Simulation summary

* Cs2Nb3O5Cl7 (C2/c): r2SCAN+rVV10 ρ 3.64 g/cm^3, E_compound − E_competing phases -24 meV per atom, E_coh 5.06 eV per atom
* La6C2Cl7 (#12): r2SCAN+rVV10 ρ 4.53 g/cm^3, E_compound − E_competing phases 58 meV per atom, E_coh 5.28 eV per atom, electronic DOS g(EF) 0.34 per eV per atom